Calculated properties

With DFT-PBEsol, we obtain for trigonal Co2 Fe3 (P-3m1) ((0001) plane strained biaxially by -3%) a strain perpendicular to the (0001) plane of 2.715 %. With DFT-HSE06, we obtain for hexagonal Al1 Cr2 N1 (P63/mmc) a calculated E_g of 0.00 eV. Calculations on tetragonal Ge4 Hf4 Mo1 Ta1 Zr2 (I4mm) with DFT-PBEsol yield a C33 of 297.6 GPa, a C44 of 24.74 GPa, a Poisson's ratio ν_H in the Hill approximation of 0.380, an aggregate compressional wave velocity V_P of 4.202 km/s, an aggregate shear-wave velocity V_S of 1.851 km/s and a θ_D from the mean sound velocity of 236.4 K. Calculations on monoclinic Al2 Cl2 S1 Se1 (Pm) (uniaxial [010] strain of +2.4%, laterally clamped) with GW (G0W0 from HSE06) yield a calculated lowest direct band-gap energy E_dir of 5.905 eV and a median optical transition energy E_med of 10.10 eV. With DFT-r2SCAN, we obtain for tetragonal Pb4 Se1 Sn1 Te4 (I4/mmm) a ρ_calc of 7.615 g/cm³, a ⟨d_NN⟩ of 3.156 angstrom, a cell parameter a of 4.565 angstrom, a cell length c of 32.16 angstrom and a mean distance d_avg of the 6 nearest atoms from the Sn site of 3.203 angstrom. Calculations on tetragonal Ag1 In6 Sb1 (P4/mmm) with DFT-r2SCAN yield an average volume per atom of 25.3 Å³/atom. With DFT-PBEsol, we obtain for Sc3Hf2N4 (R-3m) (-0.5% uniaxial strain along [0001]) an average volume per atom of 12.6 Å³/atom. Calculations on trigonal Cs1 O2 P1 (P3121) with DFT-PBEsol yield an effective mass of electrons of 5.02 m_e. With MACE-MPA-0 (machine-learned potential), we obtain for monoclinic Ge1 Pt1 Si1 Y1 (C2/m) a heat of formation of -0.89 eV/atom. Calculations on rhombohedral At3 P1 (R-3) with DFT (LDA) yield a hole effective mass m_h* harmonically averaged over directions of 0.645 m_e. Calculations on trigonal Nb1 S5 Se1 Sn2 (P3m1) (-1.5% axial strain in the [11-20] direction) with rev-vdW-DF2 yield an average volume per atom of 21.9 Å³/atom. Calculations on rhombohedral yttrium orthoferrite (R-3c) with DFT-PBEsol (remark: doubtful) yield a power reflection coefficient at 589 nm of 12.30 %, a real refractive index (589 nm) of 1.410, an Im(ñ) at 589 nm of 0.789, a real refractive index (193 nm) of 2.161 and an Im(ñ) at 193 nm of 0.850. With DFT (LDA), we obtain for tetragonal magnesium acetylide (P42/mnm) ((001) plane strained biaxially by +1.6%) a strong-absorption onset (α = 10 μm⁻¹) of 4.486 eV, a power reflection coefficient at 589 nm of 15.82 %, a real refractive index (589 nm) of 2.321, an Im(ñ) at 589 nm of 0.000, a real refractive index (193 nm) of 1.721 and an Im(ñ) at 193 nm of 2.005. Calculations on orthorhombic Au3 Co3 Mn2 (Pmmm) with DFT-r2SCAN (remark: without LO-TO splitting) yield a top zone-centre optical mode of 238 cm-1. Calculations on tetragonal Au4 Ca1 In2 (I4/mmm) with DFT-r2SCAN yield a cell parameter a of 7.102 angstrom, a cell length c of 5.765 angstrom, a ρ_calc of 12.08 g/cm³ and a ⟨d_NN⟩ of 2.862 angstrom. With SevenNet-0 (machine-learned potential), we obtain for tetragonal Be1 Bi1 Na1 (P4/nmm) a lowest optical-branch frequency at the BZ center (negative for an imaginary mode) of 31.12 cm-1. Calculations on hexagonal calcium fluoride (P63/mmc) (under an applied pressure of 4 GPa) with DD-RSH-CAM yield a calculated E_g of 11.95 eV. In experiments on CaF2 (Fm-3m) at ambient pressure, the band gap is 12.0 eV (298 K). Calculations on orthorhombic Br3 Cl1 V1 (Pmn21) with mBEEF (remark: doubtful: it includes the strain energy of another functional's geometry) yield a heat of formation of -1.10 eV/atom. Calculations on Mg5RhCu (P4/mmm) with DFT-HSE06 yield a density of states within about 0.2 eV of the Fermi energy of 0.325 states/eV per atom, a G_VRH of 25.48 GPa, a Young's modulus (Voigt–Reuss–Hill average) of 66.55 GPa, a C11 of 103.5 GPa, a C12 of 25.43 GPa and a C13 of 44.49 GPa. With DFT-r2SCAN, we obtain for tetragonal Cu4 La1 Sn2 (I4/mcm) a heat of formation of -0.29 eV/atom. With r²SCAN+D3(BJ), we obtain for AlGaSe2 (Cm) (remark: doubtful) an effective mass of electrons of 0.44 m_e. With r²SCANh, we obtain for rhombohedral Cd1 Pb2 S4 Sn1 (R3m) (keeping the Pb2CdSnSe4 lattice) a calculated E_g of 1.66 eV. With DFT-PBEsol, we obtain for tetragonal Co1 Hf2 In1 (P4/mmm) (ferromagnetic (110) planes stacked antiferromagnetically) a ρ_calc of 12.19 g/cm³ and a ⟨d_NN⟩ of 2.767 angstrom. Calculations on tetragonal Au2 K1 P1 (I-42d) with MACE-MPA-0 (machine-learned potential) (remark: doubtful) yield a C11 of 27.90 GPa, a C12 of 19.62 GPa, a C13 of 43.61 GPa, a C33 of 111.1 GPa and a C44 of 1.19 GPa.